DFT results

Q: What does r2SCAN give for tetragonal RbTlI3Br in I4mm?
A: The formation energy per atom is -0.9 eV per atom.

Task: estimate the r2SCAN result for cubic Mg2PtZn in Fm-3m.
Answer: formation energy per atom -0.5 eV per atom

Q: What does r2SCAN+rVV10 give for alpha-GeTe in R3m (no spin)?
A: The formation energy per atom is 0.0 eV per atom.
In experiments on GeTe (R3m), the formation enthalpy is -7.8 kcal/mol (298 K).

Task: estimate the PBEsol result for rhombohedral ScHfN2 in R-3m.
Answer: formation energy per atom -2.1 eV per atom

Q: What does r2SCAN give for trigonal NaZnNb3O9 in P3c1?
A: The formation energy per atom is -2.6 eV per atom.

Q: What does r2SCAN give for Y4PdIn12 in Im-3m?
A: The formation energy per atom is -0.5 eV per atom.

Task: estimate the r2SCAN+U result for monoclinic Ni3FeO4 in C2/m.
Answer: formation energy per atom -1.3 eV per atom

Q: What does r2SCAN+rVV10 give for cubic antiperovskite Mg3SbN?
A: The formation energy per atom is -0.8 eV per atom.

Task: estimate the HSE06 result for rhombohedral zinc orthotellurate (Zn3TeO6) in R3.
Answer: formation energy per atom -1.3 eV per atom

Task: estimate the rev-vdW-DF2 result for monoclinic Ga2GeI8 in C2/m.
Answer: formation energy per atom -0.4 eV per atom

Q: What does r2SCAN+rVV10 give for trigonal BaInGeH in P3m1?
A: The formation energy per atom is -0.6 eV per atom.

Task: estimate the r2SCAN result for inverse perovskite La3InO.
Answer: formation energy per atom -1.6 eV per atom

Task: estimate the PBEsol result for hexagonal RbAuH2 in P6_3/mmc.
Answer: formation energy per atom -0.2 eV per atom

Task: estimate the r2SCAN result for tetragonal PtBeSi in I-42d.
Answer: formation energy per atom -0.5 eV per atom

Q: What does r2SCAN give for hexagonal Hf3Mo3BeAs2 in P-62m?
A: The formation energy per atom is -0.6 eV per atom.

Q: What does r2SCAN give for tetragonal NaLiHg2Sb2 in P-4m2?
A: The formation energy per atom is -0.3 eV per atom.